Computed values

*SiCl(CH3)2 → *Si(CH3)2 + *Cl over Co(0001) | r2SCAN+rVV10//rev-vdW-DF2 (remark: the same calculation in rev-vdW-DF2 missed its lab check; the top lies below the separated reactants or products) | transition-state energy relative to the adsorbed reactant: -0.02 eV
a-SiO2 with an OH site density of 4.1 sites/nm², AlCl3 adsorbed on a full inhibitor layer of (dimethylamino)trimethylsilane (bound by SiMe3(NMe2) + H* → SiC3H9* + C2H7N; 2.8 per nm²), less one molecule per cell,, 1.45 nm² surface unit cell | transition-state theory on ωB97M-V//r2SCAN+rVV10 (remark: not checked against measurements; one patch of a glass that a learned potential made; the slab has a lower form; with estimated vibrations) | Arrhenius E_a for molecular desorption at 250 °C: 1.52 eV | log10 of the first-order rate constant for molecular desorption in s⁻¹ at 150 °C: 0.0 | log10 of the first-order rate constant for molecular desorption in s⁻¹ at 250 °C: 3.5 | log10 of the first-order rate constant for molecular desorption in s⁻¹ at 350 °C: 5.8